Formula	Space group	Case	Functional	Remark	Result
ErWC2	Pnma	-	r²SCAN	-	current spin polarization P (majority minus minority) 0.00 %; minimum plasma frequency over all directions 2.59 eV; intraband plasma frequency maximised over crystal directions 3.84 eV; electron mean free path–resistivity product λρ_0 21.4 10⁻¹⁶ Ω m²; ρλ along the best axis 17.0 10⁻¹⁶ Ω m²; ρλ along the worst axis 31.4 10⁻¹⁶ Ω m²
NaSbS2 (sodium antimony disulfide)	C2/m	-	r²SCAN with independent particles and HSE06's gap	-	spread in the absorption edge across light polarizations 0.59 eV; IPA optical dielectric constant 17.92; theoretical maximum solar cell efficiency for a film 500 nm thick 20.8 %; abs. coeff. (589 nm) 35.89 per μm
ZnNi9O10	P-1	-	the spin-polarised Bethe-Salpeter equation (on G0W0's levels from HSE06)	-	Edd (lowest exciton, BSE) 1.06 eV
InAsSe	Pnma	(401) surface	r²SCAN+rVV10	-	surface energy γ 0.62 J m⁻²
HgCd2O3	C2/m	-	r²SCAN	-	enthalpy of formation -0.98 eV per atom
La3RhO6	R-3	-	Boltzmann equation in r²SCAN	-	off-diagonal fraction κOD/κL at 300 K (BTE, r2SCAN) 6.67 %; r2SCAN Boltzmann-transport lattice thermal conductivity anisotropy (highest/lowest direction) at 300 K 1.47; minimum over directions of the lattice thermal conductivity κl at 300 K from r2SCAN Boltzmann transport 4.22 W/(m K); mean fractional phonon linewidth at T = 300 K from r²SCAN Boltzmann transport calculations 1.97 %; mean phonon thermal conductivity at 300 K calculated with the r2SCAN functional 5.53 W/(m K)
Cu2Cd3(AsO4)4	P1	-	Boltzmann equation in r²SCAN+U	-	proportion of κ_lat due to intermode phonon tunnelling at 300 K (Boltzmann transport, r²SCAN+U) 20.78 %; r2SCAN+U Boltzmann-transport phonon thermal conductivity anisotropy factor (highest/lowest direction) at T = 300 K 1.65; r2SCAN+U BTE phonon thermal conductivity κph in the direction of poorest heat conduction at 300 K 1.15 W/(m K); mean relative phonon linewidth at 300 K (BTE, r2SCAN+U) 2.97 %; average lattice thermal conductivity at 300 K from the Boltzmann transport equation with r2SCAN+U 1.49 W/(m K)
CaMo5O8	P21/c	-	r²SCAN	-	shear modulus G 87 GPa; Young's modulus E 225 GPa
Fe4Ni5	I4/mmm	-	r²SCAN	-	enthalpy of formation -0.09 eV per atom
ScRu2Al	P4/mmm	(112) surface	r²SCAN	-	surface energy γ 2.17 J m⁻²
Th4Bi3	I-43d	-	r²SCAN+rVV10	-	max. atomic moment 0.44 μB; magnetisation μ0M 0.00 T; unsigned degree of spin polarisation at EF 0.00 %; energy advantage of parallel spin alignment over the best alternative arrangement -13 meV per magnetic atom
Co7Ni6	R-3m	-	r²SCAN	-	magnetization M 1.34 μ_B/atom
TeI3Cl (010) surface	Pmn21	-	r²SCAN+rVV10	-	surface energy γ 0.09 J m⁻²
LaAu4Sn12	Im-3	-	r²SCAN	-	magnetization M 0.00 μ_B/atom
Sr4Ta2O9	P-3c1	-	DD-r²SCANH with spin-orbit coupling	-	Eg^dir − Eg (DD-r2SCANH) 0.00 eV
Hf3Co8Cu	R3m	-	r²SCAN+DMFT at 600 K with a fixed double counting	with mostly assumed scattering	paramagnetic DMFT electronic thermal conductivity at 600 K 16.7 W/(m K)